[PBEsol] tetragonal F6 Fe1 Zr1 (P4/mmm, No. 123), P4/mmm ordering, 33% unlike pairs: density of states within about 0.4 eV of the Fermi level = 0.401 states/eV per atom, spin polarisation near the Fermi level = -78.06 %, largest spin moment on one atom = 3.621 μB, energy relative to the Fm-3m order = 143.4 meV/atom